[EV93] monoclinic ScHf5C6(010) in C2/m, d_slab = 4.9 Å: electronic DOS in a window of about ±0.2 eV centered on the Fermi energy = 0.504 states/eV per atom
[r2SCAN meta-GGA] tetragonal MgAu5As in P4/mmm, Zn-for-Au substitution (ZnAu) (10-fold site), 1 in every 20 substituted: lattice parameter along the a axis = 4.077 Å, c lattice constant = 7.775 Å, average distance from the impurity site to the 10 nearest atoms = 2.818 Å, ΔV/V (per-atom volumes) = -0.651 %